Q: What does DFT-r2SCAN give for the Cd_Mg defect (next to 4 Ir, 4 Mg and 3 Si) in Mg3Ir2ZnSi2 in P3m1 (1-in-12 replacement)?
A: The substitution energy is 0.64 eV.

Q: What does DFT-HSE06 give for the Y_Ti defect in C15 TiCr2 (1-in-8 replacement)?
A: The substitution energy is 2.92 eV.

Q: What does SevenNet-l3i5 (machine-learned potential) give for S substituting for O (next to 2 Ta) in NaBa3Ta2O9 in P-3m1 (1 in 18)?
A: The substitution energy is 2.44 eV.

Task: estimate the PET-OMat-S (machine-learned potential) result for the Ag_Rh defect in Hf3RhCu2Al3 in P31m (1-in-6 replacement).
Answer: substitution energy 2.17 eV

Q: What does AM05 give for the In_Ga defect in La6AuGa in C2/m (1-in-4 replacement) (remark: doubtful: it includes the strain energy of another functional's geometry)?
A: The substitution energy is -0.39 eV.

Q: What does DFT-PBEsol give for Cu substituting for Ag in Ru2NiAg in Cmmm (1 in 9)?
A: The substitution energy is -0.93 eV.

Task: estimate the DFT-HSE06 result for the Br_S defect in CdZn2STe2 in Imm2 (1-in-5 replacement) (remark: doubtful: it includes the strain energy of another functional's geometry).
Answer: substitution energy 1.24 eV

Task: estimate the DFT-r2SCAN result for vanadium incorporated on the hafnium sublattice in HfCuAl2 in P4/mmm (1-in-8 replacement).
Answer: substitution energy 0.78 eV

Q: What does DFT-r2SCAN give for Ge substituting for B (site 2 of 3) in AlB5N6 in C2 (1 in 20)?
A: The substitution energy is 6.27 eV.

Task: estimate the DFT-HSE06 result for In substituting for Sn (site 1 of 2) in Sn2GeSi11 in Cm (1 in 6) (remark: doubtful: it includes the strain energy of another functional's geometry).
Answer: substitution energy 0.57 eV

Q: What does DFT-PBEsol give for Mg substituting for Pt in orthorhombic PtSi in Pnma (1 in 16)?
A: The substitution energy is 1.88 eV.

Q: What does DFT-PBEsol give for the Mo_Cu defect in AuCu I (1-in-16 replacement)?
A: The substitution energy is 1.80 eV.